DFT results

Crystal & Case & Functional & min. d(Ba-N) to the dissociating ligand, reactant structure [Å] & d_max(Ba-N) to the leaving ligand in the reactant [Å] & Total Wiberg-Mayer bond order to the leaving ligand & q_Bader(LG), reactant (LG = leaving group) [e] & Unrelaxed electronic dissociation energy [kJ/mol] \\
\hline
the gas-phase reaction Ba(guan)2 → Ba(guan) + guan & guan: N,N'-diisopropyl-2-dimethylamidoguanidinato & PBE0-D3(BJ) & 2.608 & 2.665 & 0.35 & -0.79 & 438 \\
gas-phase reaction Ba(iPr-fmd)2 → Ba(iPr-fmd) + iPr-fmd & iPr-fmd: N,N'-diisopropylformamidinato & PBE0-D3(BJ) & 2.590 & 2.674 & 0.34 & -0.80 & 408 \\